Simulation summary

[binary-encounter-Bethe (BEB) theory on G0W0 levels//ωB97X-D3(BJ)] gaseous TeCl(NHMe), name: chloro(methylamido)tellurium (remark: not checked against measurements): electron energy at the peak of the ionisation cross section = 64 eV
[binary-encounter-Bethe (BEB) theory on G0W0 levels//ωB97X-D3(BJ)] gaseous PH2(OEt), name: ethoxyphosphine (remark: not checked against measurements): electron energy at the peak of the ionisation cross section = 74 eV